Simulation summary

ordered Cs<sub>3</sub>AuI<sub>1.5</sub>Br<sub>0.5</sub> in #5 | PET-OMat-S (machine-learned potential) | transverse speed of sound in a polycrystal 1.014 km/s | elastic Debye temperature 87.90 K
MoRuTaV in #99 | PBEsol+DMFT | largest lasting moment of a d shell in the paramagnet 0.120 μB | largest instantaneous moment of a d shell 1.831 μB | mass enhancement of the quasiparticles 1.143
AlAsGa<sub>2</sub>S<sub>3</sub> in #8 | HSE06 hybrid DFT | computed band gap 1.76 eV
AsCa<sub>2</sub>SiZn<sub>2</sub> in #187 | HSE06 hybrid DFT | volume 21.8 Å³/atom
ordered AuBr<sub>0.5</sub>I<sub>0.5</sub> in #113, uniaxial ε_[110] = +1%, ε<sub>⊥</sub> = 0 | DFT-LDA | computed band gap 1.40 eV
Rb2NaAgTiSe4 in C222 | r2SCAN meta-GGA | lowest optical phonon at the zone centre (negative if imaginary) 13.39 cm⁻¹ | mean electronic relative permittivity 4.150 | long-wavelength refractive index (mean over directions) 2.037
Ag<sub>2</sub>NiO<sub>4</sub>Pd in #10, biaxial ε<sub>∥</sub> = +2%, (001) plane | DFT (PBEsol) (remark: without LO-TO splitting) | top optical phonon 617 cm-1
Ag<sub>2</sub>Al<sub>2</sub>Cu<sub>3</sub> in #12, uniaxial ε_[001] = -3%, ε<sub>⊥</sub> = 0 | PET-MAD-S 1.6 (machine-learned potential) | lowest optical phonon at the zone centre (negative if imaginary) 89.01 cm⁻¹
CdMg<sub>4</sub>O<sub>6</sub>Zn in #10 | DFT (PBEsol) | bulk modulus 157 GPa
In<sub>2</sub>SSe<sub>2</sub> in #8 | HSE12s | volume 29.3 Å³/atom
InLa<sub>2</sub>Zn in #25 | DFT (PBEsol) | density of states within about 0.2 eV of the Fermi level 0.850 states/eV per atom | mean Fermi velocity 2.630 10⁵ m/s | shear modulus (Hill average) 20.94 GPa | Young's modulus (Hill average) 53.29 GPa | Drude plasma energy (mean over directions) 2.846 eV | resistivity times mean free path, ρλ (mean over directions) 18.70 10⁻¹⁶ Ω m²
Al<sub>2</sub>PtRh in #139 | r2SCAN meta-GGA | energy of formation -1.08 eV/atom